According to PBEsol, nickel atoms randomly occupying silicon lattice sites in orthorhombic NiSi [Pnma] (6.2 defects per 100 lattice sites, i.e. 12% of the Si sublattice) (remark: many defects may have changed form on relaxing; a cell changed shape, which a film might not allow; not fully relaxed) has a root mean square deviation (RMSD) of atomic positions from the lattice sites of 0.24 Å and a largest principal strain against the perfect crystal at equal volume (in any cell, uncertain by up to 2 points) of 12.5 %. At the PBEsol level, randomly placed Cl atoms on N sites in ZrN [Fm-3m] (12.0 per 100 lattice sites, or 24% of the N sites) shows a root mean square deviation (RMSD) of atomic positions from the lattice sites of 0.24 Å and a largest principal strain against the perfect crystal at equal volume (in any cell, uncertain by up to 2 points) of 1.3 %. According to PBEsol, tantalum atoms randomly occupying silicon lattice sites in hexagonal TaSi2 [P6222] (5.8 defects per 100 lattice sites, i.e. 9% of the Si sublattice) has a root mean square deviation (RMSD) of atomic positions from the lattice sites of 0.08 Å and a largest principal strain against the perfect crystal at equal volume (in any cell, uncertain by up to 2 points) of 1.2 %. According to PBEsol, calcium atoms randomly occupying aluminum lattice sites in cubic Al2Ca [Fd-3m] (5.9 defects per 100 lattice sites, i.e. 9% of the Al sublattice) has a root mean square deviation (RMSD) of atomic positions from the lattice sites of 0.12 Å and a largest principal strain against the perfect crystal at equal volume (in any cell, uncertain by up to 2 points) of 0.2 %. According to PBEsol, randomly distributed Pt vacancies in tetragonal Pt2Si [I4/mmm] (6.1 defects per 100 lattice sites, i.e. 9% of the Pt sublattice) (remark: even the perfect host changes shape in PBEsol, so it may not keep this structure) has a root mean square deviation (RMSD) of atomic positions from the lattice sites of 0.08 Å and a largest principal strain against the perfect crystal at equal volume (in any cell, uncertain by up to 2 points) of 0.4 %. At the PBEsol level, silicon atoms randomly occupying tantalum lattice sites in cubic TaC [Fm-3m] (12.0 defects per 100 lattice sites, i.e. 24% of the Ta sublattice) shows a root mean square deviation (RMSD) of atomic positions from the lattice sites of 0.11 Å and a largest principal strain against the perfect crystal at equal volume (in any cell, uncertain by up to 2 points) of 0.3 %. According to PBEsol, site-exchange disorder in tetragonal Os2Al3 [I4/mmm] (long-range order parameter 0.75, where 1 is ordered and 0 random, begun with parallel moments) has a root mean square deviation (RMSD) of atomic positions from the lattice sites of 0.19 Å and a largest principal strain against the perfect crystal at equal volume (in any cell, uncertain by up to 2 points) of 2.0 %. At the PBEsol level, randomly placed Al vacancies in ZrAl [Cmcm] (6.2 per 100 lattice sites, or 12% of the Al sites) shows a root mean square deviation (RMSD) of atomic positions from the lattice sites of 0.20 Å and a largest principal strain against the perfect crystal at equal volume (in any cell, uncertain by up to 2 points) of 1.6 %. At the PBEsol level, site-exchange disorder in orthorhombic Ni5Al3 [Cmmm] (degree of long-range order η = 0.00, 1 for perfect order, 0 for a random alloy) (remark: a cell changed shape, which a film might not allow) shows a root mean square deviation (RMSD) of atomic positions from the lattice sites of 0.22 Å and a largest principal strain against the perfect crystal at equal volume (in any cell, uncertain by up to 2 points) of 10.5 %. At the PBEsol level, H atoms randomly occupying interstitial sites in cubic IrAl [Pm-3m] (c = 2.8/100 per lattice site) shows a root mean square deviation (RMSD) of atomic positions from the lattice sites of 0.06 Å, a largest principal strain against the perfect crystal at equal volume (in any cell, uncertain by up to 2 points) of 2.5 %, an average interstitial–Al coordination number of 3 and an average interstitial–Ir coordination number of 2. According to PBEsol, site-exchange disorder in orthorhombic TiSi2 [Fddd] (degree of long-range order η = 0.74, 1 for perfect order, 0 for a random alloy) has a root mean square deviation (RMSD) of atomic positions from the lattice sites of 0.29 Å and a largest principal strain against the perfect crystal at equal volume (in any cell, uncertain by up to 2 points) of 3.0 %. According to PBEsol, silicon atoms randomly occupying nickel lattice sites in orthorhombic Ni2Si [Pnma] (12.0 defects per 100 lattice sites, i.e. 18% of the Ni sublattice) (remark: many defects may have changed form on relaxing; a cell changed shape, which a film might not allow) has a root mean square deviation (RMSD) of atomic positions from the lattice sites of 0.35 Å and a largest principal strain against the perfect crystal at equal volume (in any cell, uncertain by up to 2 points) of 5.4 %.